Computed values

Ba5Ga6O14 (Cmc21) / r2SCAN+SOC / spin-orbit-induced spin splitting in the valence band 21 meV / VB spin-splitting coefficient α 0.12 eV Å / conduction band spin-splitting energy 0.00 meV
RbAuBr3 (C2/m) / r2SCAN+SOC / spin-orbit-induced spin splitting in the valence band 0.00 meV / VB spin-splitting coefficient α 0.00 eV Å / conduction band spin-splitting energy 0.00 meV / CB spin-splitting coefficient α 0.00 eV Å
Ba5(BO3)3F (Pnma) / r2SCAN+SOC / spin-orbit-induced spin splitting in the valence band 0.00 meV / VB spin-splitting coefficient α 0.00 eV Å / conduction band spin-splitting energy 0.00 meV / CB spin-splitting coefficient α 0.00 eV Å
AgRhO2 (P6_3/mmc) / r2SCAN+SOC / spin-orbit-induced spin splitting in the valence band 0.00 meV / VB spin-splitting coefficient α 0.00 eV Å / conduction band spin-splitting energy 0.00 meV / CB spin-splitting coefficient α 0.00 eV Å
K2TiO2Se (C2/c) / r2SCAN+SOC / spin-orbit-induced spin splitting in the valence band 0.00 meV / VB spin-splitting coefficient α 0.00 eV Å / conduction band spin-splitting energy 0.00 meV / CB spin-splitting coefficient α 0.00 eV Å
Fr2RbInF6 (Fm-3m) / r2SCAN+SOC / spin-orbit-induced spin splitting in the valence band 0.00 meV / VB spin-splitting coefficient α 0.00 eV Å / conduction band spin-splitting energy 0.00 meV / CB spin-splitting coefficient α 0.00 eV Å
CuC3NH4I (P-1) / r2SCAN+SOC / spin-orbit-induced spin splitting in the valence band 0.00 meV / VB spin-splitting coefficient α 0.00 eV Å / conduction band spin-splitting energy 0.00 meV / CB spin-splitting coefficient α 0.00 eV Å
Cs4CaCl6 (R-3c) / r2SCAN+SOC / spin-orbit-induced spin splitting in the valence band 0.00 meV / VB spin-splitting coefficient α 0.00 eV Å / conduction band spin-splitting energy 0.00 meV / CB spin-splitting coefficient α 0.00 eV Å
Ba5Sb3F (I4/mcm) / r2SCAN+SOC / spin-orbit-induced spin splitting in the valence band 0.00 meV / VB spin-splitting coefficient α 0.00 eV Å / conduction band spin-splitting energy 0.00 meV / CB spin-splitting coefficient α 0.00 eV Å
LiPO2F2 (C2/c) / r2SCAN+SOC / spin-orbit-induced spin splitting in the valence band 0.00 meV / VB spin-splitting coefficient α 0.00 eV Å / conduction band spin-splitting energy 0.00 meV / CB spin-splitting coefficient α 0.00 eV Å
Na2Cd2TeO6 (C2/m) / r2SCAN+SOC / spin-orbit-induced spin splitting in the valence band 0.00 meV / VB spin-splitting coefficient α 0.00 eV Å / conduction band spin-splitting energy 0.00 meV / CB spin-splitting coefficient α 0.00 eV Å
C16H12N2O (P-1) / r2SCAN+SOC / spin-orbit-induced spin splitting in the valence band 0.00 meV / VB spin-splitting coefficient α 0.00 eV Å / conduction band spin-splitting energy 0.00 meV / CB spin-splitting coefficient α 0.00 eV Å
TlICl2 (P6_3/mmc) / r2SCAN+SOC / spin-orbit-induced spin splitting in the valence band 0.00 meV / VB spin-splitting coefficient α 0.00 eV Å / conduction band spin-splitting energy 0.00 meV / CB spin-splitting coefficient α 0.00 eV Å
gunningite (ZnSO4·H2O) / r2SCAN+SOC / spin-orbit-induced spin splitting in the valence band 0.00 meV / VB spin-splitting coefficient α 0.00 eV Å / conduction band spin-splitting energy 0.00 meV / CB spin-splitting coefficient α 0.00 eV Å
C5H7N3OS (P-1) / r2SCAN+SOC / spin-orbit-induced spin splitting in the valence band 0.00 meV / VB spin-splitting coefficient α 0.00 eV Å / conduction band spin-splitting energy 0.00 meV / CB spin-splitting coefficient α 0.00 eV Å
Cs2Mg2Te2Se (C2/m) / r2SCAN+SOC / spin-orbit-induced spin splitting in the valence band 0.00 meV / VB spin-splitting coefficient α 0.00 eV Å / conduction band spin-splitting energy 0.00 meV / CB spin-splitting coefficient α 0.00 eV Å
BaMgHgCl6 (P312) / r2SCAN+SOC / spin-orbit-induced spin splitting in the valence band 11 meV / conduction band spin-splitting energy 0.00 meV
La3UO6Cl3 (P6_3/m) / r2SCAN+SOC / spin-orbit-induced spin splitting in the valence band 0.00 meV / VB spin-splitting coefficient α 0.00 eV Å / conduction band spin-splitting energy 0.00 meV / CB spin-splitting coefficient α 0.00 eV Å
Na4V2O7 (C2/m) / r2SCAN+SOC / spin-orbit-induced spin splitting in the valence band 0.00 meV / VB spin-splitting coefficient α 0.00 eV Å / conduction band spin-splitting energy 0.00 meV / CB spin-splitting coefficient α 0.00 eV Å
C5H4NI (Fdd2) / r2SCAN+SOC / spin-orbit-induced spin splitting in the valence band 1 meV / conduction band spin-splitting energy 1 meV
C12H18O4 (P-1) / r2SCAN+SOC / spin-orbit-induced spin splitting in the valence band 0.00 meV / VB spin-splitting coefficient α 0.00 eV Å / conduction band spin-splitting energy 0.00 meV / CB spin-splitting coefficient α 0.00 eV Å
CsRb2GaO3 (C2/m) / r2SCAN+SOC / spin-orbit-induced spin splitting in the valence band 0.00 meV / VB spin-splitting coefficient α 0.00 eV Å / conduction band spin-splitting energy 0.00 meV / CB spin-splitting coefficient α 0.00 eV Å
Tl2BaMo2O8 (R-3m) / r2SCAN+SOC / spin-orbit-induced spin splitting in the valence band 0.00 meV / VB spin-splitting coefficient α 0.00 eV Å / conduction band spin-splitting energy 0.00 meV / CB spin-splitting coefficient α 0.00 eV Å
Rb4CaF6 (R-3c) / r2SCAN+SOC / spin-orbit-induced spin splitting in the valence band 0.00 meV / VB spin-splitting coefficient α 0.00 eV Å / conduction band spin-splitting energy 0.00 meV / CB spin-splitting coefficient α 0.00 eV Å